Fm-3m KI(110) on I4/mcm BaTe2(112) by r²SCAN+rVV10 → work per unit area to separate the interface into two free surfaces 0.56 J/m^2, minimum interfacial distance 3.46 angstrom, interface dipole -0.30 eV